First-principles data

r2SCAN predicts that Ge3NiPr (Cmmm) has a heat of formation of -0.62 eV/atom. r2SCAN predicts that Li4Al3Ge3O12Br (P-43n) has a volume per atom of 14.1 Å³/atom. r2SCAN predicts that Au2La7Pt2 (Imm2) has a La 5d PDOS per atom integrated over occupied states of 2.2, an occupied La 5d band center relative to the Fermi level of -1.73 eV, a La 4f PDOS per atom integrated over occupied states of 0.1, an occupied La 4f band center relative to the Fermi level of -1.89 eV, a Pt 5d PDOS per atom integrated over occupied states of 8.9 and an occupied Pt 5d band center relative to the Fermi level of -3.54 eV. r2SCAN+rVV10 predicts that Cu2Sn2Cl7 (C2/m) has a heat of formation of -0.93 eV/atom. r2SCAN gives HO4Ra5 (C2/m) a partial DOS of Ra 6d states at E_F per eV and Ra atom of 0.49, a partial DOS of O 2p states at E_F per eV and O atom of 0.013 and a partial DOS of H 1s states at E_F per eV and H atom of 0.003. r2SCAN gives La5RhAu2 (Pbam) a minimum lanthanum–rhodium bond distance d_min of 2.84 Å and a minimum lanthanum–gold bond distance d_min of 3.11 Å. r2SCAN predicts that Y2AgSn (P21/m) has a Sn 5p PDOS per atom integrated over occupied states of 3.4 and an occupied Sn 5p band center relative to the Fermi level of -2.18 eV. r2SCAN predicts that Au4BiGe3La2 (P-4m2) has an intensity reflection coefficient at 450 nm of 55 %, an intensity reflection coefficient at 550 nm of 55 %, an intensity reflection coefficient at 633 nm of 57 % and an intensity reflection coefficient at 650 nm of 57 %. r2SCAN predicts that CrCmO4Cl (C2/m) has a volume per atom of 17.0 Å³/atom. r2SCAN predicts that AmSeS (P21/c) has a partial DOS of Am 6d states at E_F per eV and Am atom of 0.11, a partial DOS of Am 5f states at E_F per eV and Am atom of 2.12, a partial DOS of Se 4p states at E_F per eV and Se atom of 0.36 and a partial DOS of S 3p states at E_F per eV and S atom of 0.42. HSE06 predicts that CsP2S7Sc (C2) has a calculated lowest direct bandgap of 3.13 eV and a calculated band gap with SOC of 3.13 eV. r2SCAN predicts that As4Cl2Cu4La5O4 (I4/mmm) has a minimum lanthanum–oxygen bond distance d_min of 2.38 Å, a minimum copper–arsenic bond distance d_min of 2.42 Å, a minimum lanthanum–arsenic bond distance d_min of 3.18 Å and a minimum lanthanum–chlorine bond distance d_min of 3.19 Å.